Computed values

crystal; space group; system; functional; spin population summed over all C atoms [electrons]; spin population summed over all H atoms [electrons]; spin population summed over all Si atoms [electrons]
4H-silicon carbide; P6₃mc; C_Si-Hᵢ associate, 4H phase, S = 1/2 center at the Si h site, net charge 0 e, local symmetry close to Cs; HSE06; 0.71; 0.05; 0.23